Calculated properties

a-SiO2 with a surface OH coverage of 4.1 per nm², reaction O-H* + Hf(NMe2)4 → O-Hf(NMe2)3* + HNMe2 (Hf(NMe2)4 = tetrakis(dimethylamido)hafnium) at a full inhibitor layer of trimethoxy(phenyl)silane (bound by SiPh(OMe)3 + H* → SiC8H11O2* + CH4O; 2.1 per nm²), 1.45 nm² cell, gas at 10 Pa by transition-state theory on optB88-vdW//r²SCAN+rVV10 (remark: not checked against measurements; one patch of a glass that a learned potential made; the slab has a lower form; the top may be a constrained point on the way into the layer; with estimated vibrations) -> Arrhenius activation energy of the reaction from the adsorbed state (250 °C) 0.68 eV, log10 of the rate constant of the reaction from the adsorbed state in s⁻¹ (250 °C) 1.8, log10 of the reverse rate constant in s⁻¹ (250 °C) 3.1, log10 of the reaction probability per collision (250 °C) -7.4